When Ti₂FeN (space group P6₃/mmc) (using the Hf₂FeN cell parameters) is calculated with PBEsol, the average nearest-neighbor distance is 2.310 angstrom and the average distance from the Ti site to its 3 nearest neighbors is 2.166 angstrom.